Calculated properties

HSE gives CaBi2O6 [P42/mnm] a high-frequency dielectric constant ε_∞ of 5.24, a refractive index n of 2.29, a linear birefringence of 0.079, a sub-gap reflectivity R of 0.154 and an electronic polarizability α_e of 17.8 Å³ per formula unit.
HSE predicts that ZrLa₂O₅ [Pnma, no. 62] has a high-frequency dielectric constant ε_∞ of 3.98, a refractive index n of 2.00, a linear birefringence of 0.021, a sub-gap reflectivity R of 0.110 and an electronic polarizability α_e of 14.9 Å³ per formula unit.
r²SCAN predicts that AgAlSiO4 [I-4] has a high-frequency dielectric constant ε_∞ of 2.83, an ionic dielectric constant of 3.29, a refractive index n of 1.68, a linear birefringence of 0.004, a sub-gap reflectivity R of 0.065 and an electronic polarizability α_e of 8.59 Å³ per formula unit.
HSE predicts that CaAg2O4 [I41/a] has a high-frequency dielectric constant ε_∞ of 6.67, a refractive index n of 2.58, a linear birefringence of 0.494, a sub-gap reflectivity R of 0.195 and an electronic polarizability α_e of 13.8 Å³ per formula unit.
r²SCAN gives Rb2Pt(CN)4 [Imma] a high-frequency dielectric constant ε_∞ of 2.58, an ionic dielectric constant of 2.46, a refractive index n of 1.61, a linear birefringence of 0.081, a sub-gap reflectivity R of 0.054 and an electronic polarizability α_e of 19.1 Å³ per formula unit.
HSE predicts that LaLiO₂ [P2₁/c, no. 14] has a high-frequency dielectric constant ε_∞ of 3.90, a refractive index n of 1.98, a linear birefringence of 0.023, a sub-gap reflectivity R of 0.108 and an electronic polarizability α_e of 6.15 Å³ per formula unit.
r2SCAN+U and HSE06 predicts that BaFeC₂O₆ [P1̄, no. 2] (remark: has imaginary modes) has a high-frequency dielectric constant ε_∞ of 2.87, a refractive index n of 1.69, a linear birefringence of 0.195, a sub-gap reflectivity R of 0.066, an electronic polarizability α_e of 11.6 Å³ per formula unit and a frequency of the highest polar LO mode of 1577 1/cm.
HSE gives Ag5AuF4 [Cm] a high-frequency dielectric constant ε_∞ of 5.04, a refractive index n of 2.24, a linear birefringence of 0.324, a sub-gap reflectivity R of 0.147 and an electronic polarizability α_e of 22.1 Å³ per formula unit.
r2SCAN and r2SCAN+rVV10 predicts that Sr2GeSe2S2 [P21/m] has a high-frequency dielectric constant ε_∞ of 5.13, a refractive index n of 2.26, a linear birefringence of 0.053, a sub-gap reflectivity R of 0.150, an electronic polarizability α_e of 25.3 Å³ per formula unit and a frequency of the highest polar LO mode of 416 1/cm.
r²SCAN gives HgCd2O3 [R-3m] a high-frequency dielectric constant ε_∞ of 5.72, an ionic dielectric constant of 6.34, a refractive index n of 2.39, a linear birefringence of 0.199, a sub-gap reflectivity R of 0.168 and an electronic polarizability α_e of 13.2 Å³ per formula unit.
r2SCAN and r2SCAN+rVV10 predicts that AuBiS₂ [R3̄m, no. 166] has a high-frequency dielectric constant ε_∞ of 8.83, an ionic dielectric constant of 19.4, a refractive index n of 2.97, a linear birefringence of 0.160, a sub-gap reflectivity R of 0.246 and an electronic polarizability α_e of 19.3 Å³ per formula unit.
HSE gives GePO₄F [Pnma, no. 62] a high-frequency dielectric constant ε_∞ of 2.71, a refractive index n of 1.65, a linear birefringence of 0.067, a sub-gap reflectivity R of 0.060 and an electronic polarizability α_e of 6.64 Å³ per formula unit.
r2SCAN and r2SCAN+rVV10 predicts that Au₂BaSiSe₄ [I222, no. 23] has a high-frequency dielectric constant ε_∞ of 6.83, an ionic dielectric constant of 5.74, a refractive index n of 2.61, a linear birefringence of 0.296, a sub-gap reflectivity R of 0.199 and an electronic polarizability α_e of 34.0 Å³ per formula unit.
r2SCAN and r2SCAN+rVV10 predicts that DyKS₂ [R3̄m, no. 166] has a high-frequency dielectric constant ε_∞ of 4.52, an ionic dielectric constant of 6.52, a refractive index n of 2.13, a linear birefringence of 0.258, a sub-gap reflectivity R of 0.130 and an electronic polarizability α_e of 13.1 Å³ per formula unit.
HSE gives o-SiP₂ [Pbam, no. 55] a high-frequency dielectric constant ε_∞ of 8.17, a refractive index n of 2.86, a linear birefringence of 0.513, a sub-gap reflectivity R of 0.232 and an electronic polarizability α_e of 10.4 Å³ per formula unit.
r²SCAN gives Sr3MoO6 [P21/c] a high-frequency dielectric constant ε_∞ of 4.20, an ionic dielectric constant of 19.9, a refractive index n of 2.05, a linear birefringence of 0.033, a sub-gap reflectivity R of 0.119 and an electronic polarizability α_e of 18.1 Å³ per formula unit.
r2SCAN and r2SCAN+rVV10 gives Cd₃PCl₃ [P3̄m1, no. 164] a high-frequency dielectric constant ε_∞ of 4.47, an ionic dielectric constant of 6.42, a refractive index n of 2.11, a linear birefringence of 0.079, a sub-gap reflectivity R of 0.128 and an electronic polarizability α_e of 22.9 Å³ per formula unit.
r2SCAN and HSE06 gives CaHfIrO6 [P-31c] a high-frequency dielectric constant ε_∞ of 5.13, an ionic dielectric constant of 14.8, a refractive index n of 2.27, a linear birefringence of 0.462, a sub-gap reflectivity R of 0.150 and an electronic polarizability α_e of 16.6 Å³ per formula unit.
HSE gives CsK₂HoP₂O₈ [P3̄m1, no. 164] a high-frequency dielectric constant ε_∞ of 2.62, a refractive index n of 1.62, a linear birefringence of 0.017, a sub-gap reflectivity R of 0.056 and an electronic polarizability α_e of 18.4 Å³ per formula unit.
HSE predicts that LaRhB₂O₆ [R3̄, no. 148] has a high-frequency dielectric constant ε_∞ of 3.91, a refractive index n of 1.98, a linear birefringence of 0.145, a sub-gap reflectivity R of 0.108 and an electronic polarizability α_e of 13.3 Å³ per formula unit.
HSE gives CaAl₉ZrO₁₈B [P6₃/m, no. 176] a high-frequency dielectric constant ε_∞ of 3.18, a refractive index n of 1.78, a linear birefringence of 0.035, a sub-gap reflectivity R of 0.079 and an electronic polarizability α_e of 28.0 Å³ per formula unit. In experiments on it, the refractive index is 1.816 (painite, at 589 nm, in the basal plane) and the size of the birefringence is 0.029 (painite, single crystal, at 589 nm).
PBEsol+U predicts that EuLiAsS₃ [P2₁/c, no. 14] has a high-frequency dielectric constant ε_∞ of 6.86, an ionic dielectric constant of 6.34, a refractive index n of 2.62, a linear birefringence of 0.260, a sub-gap reflectivity R of 0.200 and an electronic polarizability α_e of 20.1 Å³ per formula unit.
HSE predicts that ZrTeSe4 [P2/m] has a high-frequency dielectric constant ε_∞ of 13.8, a refractive index n of 3.72, a linear birefringence of 1.716, a sub-gap reflectivity R of 0.332 and an electronic polarizability α_e of 31.3 Å³ per formula unit.
HSE predicts that BaCu3V2O8(OH)2 [C2/m] has a high-frequency dielectric constant ε_∞ of 3.88, a refractive index n of 1.97, a linear birefringence of 0.060, a sub-gap reflectivity R of 0.107 and an electronic polarizability α_e of 24.5 Å³ per formula unit. Measurements on BaCu3V2O8(OH)2 (vesignieite) find a refractive index of 2.04 (single crystal, at 589 nm, least principal value).